DFT results

At the ωB97M-V//ωB97X-D3(BJ) level, the gas-phase dissociative electron attachment e⁻ + TiCl3(acac) → TiCl2(acac) + Cl⁻ (acac: acetylacetonato) (remark: not checked against measurements) shows a thermochemical threshold at 0 K of -0.72 eV. According to CCSD(T)//ωB97X-D3(BJ), the dissociative (e,2e) reaction of gas-phase GeCl2(PH3) leading to neutral GeCl(PH3) and the Cl⁺ ion (remark: not checked against measurements) has a thermochemical threshold at 0 K of 16.78 eV. According to PBE0-D3(BJ)//ωB97X-D3(BJ), the gas-phase dissociative electron attachment e⁻ + Ir(OH)3 → Ir(OH)2⁻ + OH (remark: not checked against measurements) has a thermochemical threshold at 0 K of 1.40 eV. According to B2GP-PLYP-D3(BJ)//ωB97X-D3(BJ), the Br-loss channel forming TaClBr⁻ in DEA to gaseous TaClBr2 (remark: not checked against measurements; a ground state's spin is unsure) has a thermochemical threshold at 0 K of 2.55 eV. According to r²SCAN-D4//ωB97X-D3(BJ), the loss of Cl⁻ from MoCl(CO)3 on gas-phase electron attachment to leave neutral Mo(CO)3 (remark: not checked against measurements) has a thermochemical threshold at 0 K of 0.09 eV. At the B2GP-PLYP-D3(BJ)//ωB97X-D3(BJ) level, the gas-phase ion-pair formation e⁻ + TiCpH → TiH⁺ + Cp⁻ + e⁻ (remark: not checked against measurements) shows a thermochemical threshold at 0 K of 9.19 eV. According to B2GP-PLYP-D3(BJ)//ωB97X-D3(BJ), the gas-phase dissociative ionization e⁻ + PO(OMe) → PO⁺ + OCH3 + 2 e⁻ (remark: not checked against measurements) has a thermochemical threshold at 0 K of 12.64 eV. At the r²SCAN-D4//ωB97X-D3(BJ) level, the dissociative (e,2e) reaction of gas-phase GeHF leading to neutral GeF and the H⁺ ion (remark: not checked against measurements) shows a thermochemical threshold at 0 K of 16.36 eV. According to ωB97M-V//ωB97X-D3(BJ), the gas-phase dissociative ionization e⁻ + AlHMeCl → AlHCl + CH3⁺ + 2 e⁻ (remark: not checked against measurements) has a thermochemical threshold at 0 K of 13.35 eV. According to r²SCAN-D4//ωB97X-D3(BJ), the gas-phase dissociative electron attachment e⁻ + IrCp(C2Me2) → Ir(C2Me2)⁻ + Cp (C2Me2: 2-butyne) (remark: not checked against measurements; a ground state's spin is unsure) has a thermochemical threshold at 0 K of 4.04 eV. At the B2GP-PLYP-D3(BJ)//ωB97X-D3(BJ) level, the F-loss channel forming RuO2F⁻ in DEA to gaseous RuO2F2 (remark: not checked against measurements) shows a thermochemical threshold at 0 K of 0.26 eV. According to B2GP-PLYP-D3(BJ)//ωB97X-D3(BJ), the electron-induced ion-pair dissociation of gaseous GaBr3(CO) into CO⁺ and GaBr3⁻ (remark: not checked against measurements) has a thermochemical threshold at 0 K of 12.34 eV.